{"formula": "amorphous InGaZnO_x (In/Ga/Zn molar ratio 1/3/2)", "case": "O atom (neighbours Zn at 1.85 Å (which has 4 O), Ga at 1.85 Å (4 O), Ga at 1.88 Å (4 O)), defect-free, melt-quenched sample 4, broadened by 1 eV, energy scale aligned to the experimental peak of ZnO", "xc": "r²SCAN with half a core hole", "remark": "not checked against measurements; a learned potential made the glass", "peak cross-section of the O K-edge absorption (1st of 2 peaks) [Mb]": 1.24, "peak cross-section of the O K-edge absorption (2nd of 2 peaks) [Mb]": 0.52}
{"formula": "InGaZnO4 (amorphous)", "case": "O atom (neighbours Ga at 1.89 Å (which has 4 O), Zn at 1.96 Å (4 O), Zn at 1.99 Å (4 O), Zn at 2.00 Å (4 O)), defect-free, melt-quenched sample 6, broadened by 1 eV, energy scale aligned to the experimental peak of ZnO", "xc": "LAK with a full core hole on r²SCAN geometries", "remark": "not checked against measurements; a learned potential made the glass", "peak cross-section of the O K-edge absorption (1st of 2 peaks) [Mb]": 1.30, "peak cross-section of the O K-edge absorption (2nd of 2 peaks) [Mb]": 0.46}
{"formula": "amorphous InGaZnO_x (In/Ga/Zn molar ratio 1/2/1)", "case": "O atom (neighbours Ga at 1.83 Å (which has 4 O), Ga at 1.85 Å (4 O), Zn at 1.99 Å (4 O); 3.11 Å from the defect) at an O vacancy (charge +2; the missing O was bonded to 3 Ga; nearest metals Ga at 2.5 Å, Ga at 2.6 Å, Ga at 2.8 Å, Zn at 3.5 Å and Ga at 3.6 Å), broadening = 1 eV, energy calibrated to expt. ZnO peak", "xc": "r²SCAN with a full core hole", "remark": "not checked against measurements; a learned potential made the glass; includes a lasting rearrangement of the glass", "peak cross-section of the O K-edge absorption (1st of 4 peaks) [Mb]": 0.90, "peak cross-section of the O K-edge absorption (2nd of 4 peaks) [Mb]": 1.21, "peak cross-section of the O K-edge absorption (3rd of 4 peaks) [Mb]": 0.64, "peak cross-section of the O K-edge absorption (4th of 4 peaks) [Mb]": 0.46}
{"formula": "amorphous In-Ga-Zn oxide (In:Ga:Zn = 1:1:4)", "case": "O atom (neighbours Ga at 1.83 Å (which has 4 O), Zn at 1.92 Å (4 O), In at 2.28 Å (6 O)), defect-free, quenched sample 2, rearranged to a lower form, 1 eV broadening, energy scale calibrated to ZnO's measured peak", "xc": "r²SCAN with half a core hole", "remark": "not checked against measurements; a learned potential made the glass", "peak cross-section of the O K-edge absorption (1st of 5 peaks) [Mb]": 1.00, "peak cross-section of the O K-edge absorption (2nd of 5 peaks) [Mb]": 1.01, "peak cross-section of the O K-edge absorption (3rd of 5 peaks) [Mb]": 0.85, "peak cross-section of the O K-edge absorption (4th of 5 peaks) [Mb]": 0.78, "peak cross-section of the O K-edge absorption (5th of 5 peaks) [Mb]": 0.50}
{"formula": "amorphous In-Ga mixed oxide with a molar In-to-Ga ratio of 1:1", "case": "O atom (neighbours Ga at 1.87 Å (which has 4 O), In at 2.04 Å (4 O), In at 2.20 Å (4 O); 2.53 Å from the defect) at an O vacancy (charge 0; the missing O was bonded to 3 In; nearest metals In at 1.8 Å, In at 2.0 Å, In at 2.0 Å, Ga at 3.2 Å and In at 3.6 Å), broadening = 1 eV, energy calibrated to expt. ZnO peak", "xc": "r²SCAN with half a core hole", "remark": "not checked against measurements; a learned potential made the glass", "peak cross-section of the O K-edge absorption (1st of 3 peaks) [Mb]": 0.84, "peak cross-section of the O K-edge absorption (2nd of 3 peaks) [Mb]": 0.94, "peak cross-section of the O K-edge absorption (3rd of 3 peaks) [Mb]": 0.65}